* clean W(110), reaction [C2H6N]* + HfI4 → I* + [C2H6N]HfI3 at a full inhibitor layer of bis(dimethylamino)dimethylsilane (bound by SiMe2(NMe2)2 → SiC4H12N* + C2H6N*; 1.3 per nm²), surface cell area 1.48 nm²: r2SCAN+rVV10 (remark: not checked against measurements; an unconfirmed saddle) saddle-point energy relative to the isolated reactants 0.11 eV, activation energy Ea referenced to the adsorbed state 0.70 eV
* bare Cu(111), reaction Hf(NMe2)4 → C8H23HfN4* + H* (by C-H scission; Hf(NMe2)4 = tetrakis(dimethylamido)hafnium) at a full inhibitor layer of HCOOH (bound by HCOOH → CHO2* + ½ H2; 6.7 per nm²), 1.48 nm² cell: r2SCAN+rVV10 (remark: not checked against measurements; an unconfirmed saddle; the inhibitors move aside, over an unknown barrier) saddle-point energy relative to the isolated reactants -0.47 eV, activation energy Ea referenced to the adsorbed state 0.42 eV